Computed values

amorphous Al2O3 on bixbyite In2O3(001), O atom (bonded to 2 Al at 1.84 to 1.96 Å and 1 In at 2.21 Å; 2.0 Å from the defect's centre; 0.5 Å into the amorphous Al2O3 from the interface) at an O vacancy (charge 0; 0.1 Å into the amorphous Al2O3 from the interface) in a stack / HSE06 ΔSCF (remark: atoms' shifts narrowly missed their lab check; one small model of the interface; includes a wider rearrangement of the stack) / O 1s binding energy shift with respect to the same atom without the defect 0.81 eV
zb-AlN:Sr,Sn with Sr on 25% and Sn on 25% of cation sites, stress-free, one quasi-random Al24Sr12Sn12N48 cell / r²SCAN (remark: not checked against measurements) / unit-cell dimension a 4.806 Å